| crystal | space group | system | method | closest tin–aluminum distance, charge state -1 [angstrom] | Sn dopant offset from the lattice site at q = -1 [angstrom] |
|---|---|---|---|---|---|
| InAlP2 | P-4m2 | Sn on P's site | DD-RSH-CAM | 2.57 | 0.03 |